We ran r²SCAN+rVV10 on CHF₃/NH-terminated TiN(111), NH filling the next N layer (undissociated, 1.08 molecules/nm²) (remark: an idealized termination) and found that its net Bader charge on the adsorbate is -0.04 e and its work function change on adsorption is 0.71 eV.

We ran rev-vdW-DF2 on BN adsorbed on the (110) facet of Al₃Ti with Al as the terminating layer and found that its net Bader charge on the adsorbate is -2.62 e, its work function change on adsorption (one adsorbate per 1.4 nm²) is 0.07 eV and its highest harmonic wavenumber of the adsorbate is 1093 cm-1.

When N₂H₄ adsorbed on θ-TaN(0001) whose next N layer is fully replaced by NH (undissociated, 1.12 molecules/nm²) is calculated with r²SCAN+rVV10 (remark: an idealized termination), the net Bader charge on the adsorbate is 0.00 e and the work function change on adsorption is -0.29 eV.

We ran rev-vdW-DF2 on Al(C₂H₅)₃Cl adsorbed on the (110) facet of Al₃Ta with Al as the terminating layer and found that its net Bader charge on the adsorbate is -0.92 e, its work function change on adsorption (one adsorbate per 1.4 nm²) is 0.40 eV and its highest harmonic wavenumber of the adsorbate is 3001 cm-1.

When CH₂C/C49-TiSi₂(021) (Si-terminated, a < c < b) is calculated with rev-vdW-DF2, the net Bader charge on the adsorbate is -2.15 e, the work function change on adsorption (one adsorbate per 1.36 nm²) is -0.17 eV and the highest harmonic wavenumber of the adsorbate is 3030 cm-1.

We ran rev-vdW-DF2 on adsorbed H atom on Ir(211) and found that its net Bader charge on the adsorbate is -0.16 e, its work function change on adsorption (one adsorbate per 1.09 nm²) is 0.05 eV and its highest harmonic wavenumber of the adsorbate is 1363 cm-1.

When CoCp2 adsorbed on amorphous Si3N4 with 4.3 NH2 and 4.3 NH per nm² (coverage 0.86 per nm², intact) is calculated with r²SCAN+rVV10 (remark: one small patch, and a learned potential made the glass; the surface is metastable, as it has a lower form), the net Bader charge on the adsorbate is -0.01 e, the vacuum level shift on adsorption is -0.10 eV and the magnitude of the adsorbate's Hirshfeld spin moment is 1.01 μB.

We ran rev-vdW-DF2 on CH3CHC adsorbed on Si-terminated hexagonal MoSi2(10-11) and found that its net Bader charge on the adsorbate is -1.44 e, its work function change on adsorption (one adsorbate per 1.07 nm²) is -0.46 eV and its highest harmonic wavenumber of the adsorbate is 3028 cm-1.

When CH₂ adsorbed on the (111) facet of NiSi₂ with Si as the terminating layer is calculated with rev-vdW-DF2, the net Bader charge on the adsorbate is -0.89 e, the work function change on adsorption (one adsorbate per 1.15 nm²) is -0.06 eV and the highest harmonic wavenumber of the adsorbate is 3058 cm-1.

We ran rev-vdW-DF2 on CH₂CCH adsorbed on CsCl-type RuSi(110) with Ru/Si termination and found that its net Bader charge on the adsorbate is -1.58 e, its work function change on adsorption (one adsorbate per 0.97 nm²) is -0.31 eV and its highest harmonic wavenumber of the adsorbate is 3045 cm-1.

We ran rev-vdW-DF2 on a SiCl₃ surface species on NiSi(010) with Ni and Si in the outermost layer (axis lengths b < a < c) and found that its net Bader charge on the adsorbate is -0.41 e, its work function change on adsorption (one adsorbate per 1.16 nm²) is 0.09 eV and its highest harmonic wavenumber of the adsorbate is 534 cm-1.

We ran r²SCAN+rVV10 on hexafluoroacetylacetone (enol) adsorbed on a free sheet of graphene (undissociated, 0.77 molecules/nm²) and found that its net Bader charge on the adsorbate is -0.05 e and its work function change on adsorption is 0.16 eV.